Computed values

crystal, case, theory, remark, ³⁵Cl NQCC [MHz], spin density integrated over the atom's Voronoi cell [electrons]
α-Al2O3, "Cl_O–Cl_O pair, charge +1, spin 1/2, about C1 symmetry, nucleus: Cl with 3 Al at 2.13 to 2.31 Å, part of the defect, 2.79 Å from the atom with the most spin", r2SCAN on HSE06 geometries, this charge is never the stable one, -13.6, 0.000